Calculated properties

hydroxylated monoclinic HfO$_2$(-111) surface (2.3 terminal OH/nm², 2.3 bridging OH/nm²), surface Hf atom (bonded to 6 O, and to N of the adsorbate; 1.8 Å below the adsorbate-free surface's top heavy atom; one of 2 alike) beside the adsorbed product of the step O-H* + Ga(NMe2)3 → O-Ga(NMe2)2* + HNMe2, coverage 0.76 per nm²; r2SCAN on r2SCAN+rVV10 geometries (remark: the product may have lower forms); Bader charge of Hf (ground state): 2.64 e; Bader charge of Hf (with the core hole, counting its charge): 2.76 e